Simulation summary

[transition-state theory on rev-vdW-DF2//r2SCAN+rVV10 (no better than guessing on published processes)] clean Mo(110) compared with amorphous Ta2O5 with an OH density of 4.7 nm⁻², initial uptake of MoCl5 after the inhibitor 3-hexyne (100 Pa; a layer with a one-molecule gap in each cell wherever it stays), precursor at 10 Pa (remark: this method missed its lab check on sticking probabilities; first steps on ideal surfaces, not a film's selectivity; one patch of a glass that a learned potential made; the slab has a lower form; this approach missed its lab check on selectivity; uptake on Mo(110) may be too high; uptake on Ta2O5 may be too high): log10 of the uptake selectivity for Mo(110) over Ta2O5 (ratio of rates) at 250 °C = 0.0, log10 of the uptake selectivity for Mo(110) over Ta2O5 (ratio of rates) at 400 °C = 0.0, log10 of the uptake selectivity for Mo(110) over Ta2O5 (ratio of rates) at 550 °C = 0.0